Simulation summary

hexagonal GaN, pair made of N-site O and Ga-site Mn, global-minimum configuration found for each charge state | r²SCAN (remark: the pair may not be bound; not checked against measurements) | ΔV_rel (q = +2, E_F = E_V) 1.9 Å3 | relaxation volume in charge state +2 with the Fermi level at the conduction band minimum 13.3 Å3 | gradient of formation energy against tensile biaxial strain, (001) plane, charge +2, p-type limit (E_F at VBM) -129 meV/% | strain derivative of the defect formation energy for uniaxial stress along [100] (tensile strain positive), charge state +2, E_F at the VBM, minimum over defect orientations -62 meV/% | formation energy change per unit tensile strain under [100] uniaxial stress, highest value over orientations, q = +2, E_F at the valence band maximum -8 meV/%
w-AlN, pair made of Al-site Ti and Al-site Be, global-minimum configuration found for each charge state | DD-r2SCAN (remark: not checked against measurements) | ΔV_rel (q = +1, E_F = E_V) 1.2 Å3 | relaxation volume in charge state +1 with the Fermi level at the conduction band minimum 8.2 Å3 | gradient of formation energy against tensile biaxial strain, (001) plane, charge +1, p-type limit (E_F at VBM) 79 meV/% | strain derivative of the defect formation energy for uniaxial stress along [100] (tensile strain positive), charge state +1, E_F at the VBM, minimum over defect orientations 27 meV/% | formation energy change per unit tensile strain under [100] uniaxial stress, highest value over orientations, q = +1, E_F at the valence band maximum 29 meV/%
4H-SiC, pair made of Si-site B and Si-site Al, global-minimum configuration found for each charge state | DD-r2SCAN (remark: not checked against measurements) | V_rel (q = 0) 0.0 Å3 | strain derivative of the formation energy in charge state 0 under tensile biaxial strain in the (001) plane -1 meV/% | dE_f/dε for uniaxial stress ∥ [100] (ε > 0 in tension, q = 0, min. over orientations) -5 meV/% | dE_f/dε for uniaxial stress ∥ [100] (ε > 0 in tension, q = 0, max. over orientations) 2 meV/%
monoclinic HfO2 (P21/c), Nb on Hf's site next to Si on Hf's site, in its lowest form at each charge | HSE06 (remark: not checked against measurements) | V_rel (q = 0) -1.6 Å3
zinc-blende GaAs, pair made of Ga-site B and antisite As on the Ga sublattice, global-minimum configuration found for each charge state | HSE06 | ΔV_rel (q = +2, E_F = E_V) -15.7 Å3 | relaxation volume in charge state +2 with the Fermi level at the conduction band minimum 21.8 Å3 | (dE_f/dε_∥)_min over orientations, (001) biaxial strain, tension positive, q = +2, E_F = E_VBM 78 meV/% | upper bound over defect orientations of the formation energy change per unit tensile biaxial strain in the (001) plane, charge +2, Fermi level at VBM 87 meV/% | strain derivative of the defect formation energy for uniaxial stress along [110] (tensile strain positive), charge state +2, E_F at the VBM, minimum over defect orientations 37 meV/% | formation energy change per unit tensile strain under [110] uniaxial stress, highest value over orientations, q = +2, E_F at the valence band maximum 43 meV/%
bromellite (BeO), pair made of a Be vacancy defect and a Be vacancy defect, global-minimum configuration found for each charge state | DD-r2SCAN (remark: not checked against measurements) | V_rel (q = 0) 4.9 Å3 | strain derivative of the formation energy in charge state 0 under tensile biaxial strain in the (001) plane -105 meV/% | dE_f/dε for uniaxial stress ∥ [100] (ε > 0 in tension, q = 0, min. over orientations) -78 meV/% | dE_f/dε for uniaxial stress ∥ [100] (ε > 0 in tension, q = 0, max. over orientations) 28 meV/%
tetragonal rutile SnO₂, Sn-site Hg, global-minimum configuration found for each charge state | r²SCAN (remark: not checked against measurements) | ΔV_rel (q = -1, E_F = E_V) 7.8 Å3 | relaxation volume in charge state -1 with the Fermi level at the conduction band minimum -0.8 Å3
β-Ga2O3 (C2/m), Fe on Ga's site next to Si on Ga's site, in its lowest form at each charge | HSE06 (remark: the pair may not be bound; not checked against measurements) | ΔV_rel (q = +2, E_F = E_V) -5.2 Å3 | relaxation volume in charge state +2 with the Fermi level at the conduction band minimum 9.6 Å3